Calculated properties

With DFT (LDA), we obtain for the As3 Ga2 In3 P2(0 1 0) surface [Cm, #8] (6.2-Å-thick slab) an ionization potential of 5.24 eV.
With HISS, we obtain for the 1T-PdSe2(11-20) surface [P-3m1, #164] (3.8-Å-thick slab) an ionization potential of 4.82 eV.